Computed values

| formula | symmetry | system | functional | remark | result |
|---|---|---|---|---|---|
| Bi2Mg4O | I4/mmm, tetragonal | - | r²SCAN+rVV10 | doubtful: the gap is so narrow that the bands may be inverted | hole mass (harmonic mean over directions) 0.276 m_e |
| CaGe2O5 | P-1, triclinic | +2% biaxial strain in (100), no Poisson relaxation | rigid-ion Morse (force field) | - | lowest optical phonon at the zone centre (negative if imaginary) 85.42 cm⁻¹ |
| wurtzite-derived Zn2SbN3 | Cmc21 | - | r²SCAN+D3(BJ) | doubtful | mean electronic relative permittivity 7.365; long-wavelength refractive index (mean over directions) 2.714 |
| Ga3Sc2N5 | Imm2, orthorhombic | constrained to the Sc2Al3N5 lattice | HSE06+BSE | - | binding energy of the lowest direct exciton 0.268 eV; refractive index at 589 nm with excitons 2.480 |
| InHfMg2 | P4/mmm, tetragonal | - | SOGGA11 | - | elastic constant C13 31.90 GPa; elastic constant C33 99.81 GPa; elastic constant C44 44.85 GPa; Poisson's ratio (Hill average) 0.230; longitudinal speed of sound in a polycrystal 4.201 km/s; transverse speed of sound in a polycrystal 2.489 km/s |
| Pt4Ge | Cmmm, orthorhombic | - | MACE-MPA-0 (machine-learned potential) | - | highest zone-centre vibration of the computed cell 244.5 cm⁻¹ |
| B4PAs2Sb | R3m, rhombohedral | - | r2SCAN meta-GGA | - | lattice constant a 3.426 Å; lattice constant c 33.65 Å; density 5.037 g/cm³; mean distance to the nearest neighbour 2.052 Å |
| magnesium boron nitride | P6_3/mmc, hexagonal | (0001) biaxial strain, ε = +0.75% | rVV10 | - | computed smallest direct gap 1.217 eV |
| SnInAgTi | Pmmm, orthorhombic | constrained to the ZrAgInSn lattice | r2SCAN meta-GGA | - | electron-phonon coupling constant λ 0.460; electrons' mean free path at 300 K 6.094 nm |
| delta-Pd2Al3 | P-3m1 | at 3 GPa | DFT (PBEsol) | - | lowest optical phonon at the zone centre (negative if imaginary) 153.2 cm⁻¹ |
| GaCsAsH | P3m1, trigonal | - | LDA (VWN) | - | computed band gap 0.62 eV |
| NbTi2C | C2/m, monoclinic | - | DFT (PBEsol) | - | Poisson's ratio (Hill average) 0.324; longitudinal speed of sound in a polycrystal 6.391 km/s; transverse speed of sound in a polycrystal 3.264 km/s; elastic Debye temperature 453.0 K |